Computed values

LiAg3 (space group #221)
functional: DFT-LDA
remark: doubtful
DOS near EF (about ±0.2 eV): 0.320 states/eV per atom
average vF: 9.561 10⁵ m/s

Ti3Ni3Al2 (space group #6), +1% uniaxial strain along [001]
functional: GGA-PBEsol
DOS near EF (about ±0.2 eV): 0.880 states/eV per atom
energy difference ΔE with respect to the unstrained lattice: 0.856 meV/atom
uniaxial tensile stress (negative in compression): 2.019 GPa

CuSnO2 (space group P4mm), on the lattice of CdSnO2
functional: vdW-DF-cx
DOS near EF (about ±0.2 eV): 0.571 states/eV per atom
average vF: 2.520 10⁵ m/s

MnCoPtNi (space group Imma), -3% biaxial strain in the (001) plane
functional: GGA-PBEsol
remark: doubtful
DOS near EF (about ±0.2 eV): 1.223 states/eV per atom
spin polarization P close to the Fermi level: 4.29 %
average in-plane stress (σxx + σyy)/2 (tensile > 0): -14.58 GPa

KInOSe (space group #25)
functional: DFT-LDA
DOS near EF (about ±0.2 eV): 0.179 states/eV per atom
average vF: 3.381 10⁵ m/s

Cu3Se2 (space group P-421m)
functional: LAK
DOS near EF (about ±0.2 eV): 0.818 states/eV per atom

SnSi3C2Ge2 (space group #156)
functional: GFN1-xTB (tight binding)
DOS near EF (about ±0.2 eV): 0.223 states/eV per atom

CoSe (space group #194), at 2 GPa
functional: r²SCAN
DOS near EF (about ±0.2 eV): 0.759 states/eV per atom
average vF: 2.960 10⁵ m/s